{"formula": "Ir2InB", "sg": "Cmcm", "xc": "r2SCAN", "formation energy per atom [eV atom⁻¹]": -0.2}
{"formula": "MnRhP", "sg": "#189", "xc": "optB88-vdW", "remark": "doubtful: it includes the strain energy of another functional's geometry", "formation energy per atom [eV atom⁻¹]": -0.5}